DFT results

## GeO2 (space group I4_1/amd, No. 141)
GGA-PBEsol results
ΔE (vs. P21/c phase): -22.72 meV per atom

## CsRbHOI (space group Cm, No. 8)
GGA-PBEsol results
polycrystalline shear modulus in the Voigt-Reuss-Hill approximation: 4.62 GPa
Young's modulus E in the Hill approximation: 12.36 GPa
Poisson's ratio (Hill): 0.339
polycrystalline P-wave velocity: 2.222 km/s
transverse wave speed cT in a polycrystalline solid: 1.097 km/s
θD from elastic constants: 116.3 K

## Sc-Co compound Sc3Co (space group P6_3/mmc, No. 194)
GGA-PBEsol results
lowest ω_opt(Γ) (< 0 if imaginary): -118.2 cm⁻¹

## CdAl4As4S (space group R3m, No. 160), (10-10) biaxial strain, ε∥ = +1%, ε⊥ = 0
HSE06 results
computed direct band gap: 2.244 eV

## orthorhombic ZnSiN2, under +3.6% shear between [001] and [100]
HSE06 results
computed direct band gap: 5.126 eV

## Mn-Co compound Mn2Co (space group P-3m1, No. 164)
optPBE-vdW results
remark: doubtful
V/N: 11.8 A^3/atom

## MgZrN2 (space group R-3m), at 15 GPa
PET-OMat-S (machine-learned potential) results
V/N: 10.8 A^3/atom

## Ba-Ir-Zn compound BaIrZn3 (space group I4mm, No. 107)
HSE06 results
formation energy per atom: -0.21 eV per atom

## Cu3VO3Te (space group R3m)
LDA+U results
remark: without LO-TO splitting
highest optical phonon frequency at Γ: 772 cm⁻¹

## CsKCa2Sb2 (space group P4mm)
GGA-PBEsol results
θD from elastic constants: 153.3 K

## Li2BF5 (space group I4_1/amd, No. 141)
r2SCAN+D3(BJ) results
remark: doubtful: it includes the strain energy of another functional's geometry
formation energy per atom: -3.16 eV per atom

## Ga2In4N3As3 (space group Pmm2, No. 25)
GGA-PBEsol results
lowest ω_opt(Γ) (< 0 if imaginary): 39.81 cm⁻¹

## Cu2SnGeAs4 (space group I-4, No. 82)
rVV10 results
remark: doubtful: it includes the strain energy of another functional's geometry
ΔE_mix vs. I-42d CuGeAs2 and I-42d CuSnAs2: 2.817 meV per atom

## Pd2Sn3 (space group P-3m1), on the lattice of Pd2Ga3
HSE06 results
lowest ω_opt(Γ) (< 0 if imaginary): 107.1 cm⁻¹

## Ti-V-Ni-Pd compound Ti5VNiPd (space group Pmm2, No. 25), (100) biaxial strain, ε∥ = +4.5%, ε⊥ = 0
PET-OMat-S (machine-learned potential) results
remark: without LO-TO splitting
highest optical phonon frequency at Γ: 292 cm⁻¹

## ScZrTaO6 (scandium zirconium tantalum oxide) (space group P4_2nm, No. 102)
GGA-PBEsol results
V/N: 12.1 A^3/atom

## K2SeS (space group P63mc), +4.5% biaxial strain in the (0001) plane
GGA-PBEsol results
lowest ω_opt(Γ) (< 0 if imaginary): 36.84 cm⁻¹

## In2SnS (indium tin sulfide) (space group R-3m, No. 166)
GGA-PBEsol results
DOS within ~0.2 eV of EF: 0.432 states/eV per atom
avg. Fermi velocity vF: 9.232 10⁵ m/s
polycrystalline shear modulus in the Voigt-Reuss-Hill approximation: 9.51 GPa
Young's modulus E in the Hill approximation: 26.86 GPa
C11: 66.63 GPa
C12: 40.85 GPa

## RbPbSbCl6 (space group P312, No. 149)
PBEsol+D3 results
remark: doubtful: it relaxed to a cell whose proportions differ from the given one's by over 8%
lowest ω_opt(Γ) (< 0 if imaginary): -40.45 cm⁻¹

## Au5Ag (space group P-62m)
r²SCAN results
V/N: 17.5 A^3/atom

## Ga6NP5 (space group Pmm2, No. 25)
GFN1-xTB (tight binding) results
θD from elastic constants: 382.7 K

## B4P2AsSb (space group Pmm2)
PET-OMAD-S (machine-learned potential) results
polycrystalline shear modulus in the Voigt-Reuss-Hill approximation: 102.3 GPa
Young's modulus E in the Hill approximation: 245.6 GPa
Poisson's ratio (Hill): 0.200
empirically estimated Vickers hardness: 15.45 GPa
polycrystalline P-wave velocity: 7.653 km/s
transverse wave speed cT in a polycrystalline solid: 4.685 km/s

## SnReS4 (tin rhenium sulfide) (space group Cm, No. 8)
rVV10 results
DOS within ~0.2 eV of EF: 0.219 states/eV per atom
polycrystalline shear modulus in the Voigt-Reuss-Hill approximation: 21.22 GPa
Young's modulus E in the Hill approximation: 54.26 GPa
Poisson's ratio (Hill): 0.279

## Ta-Mo compound Ta3Mo5 (space group Cmmm, No. 65)
GGA-PBEsol results
θD from elastic constants: 379.1 K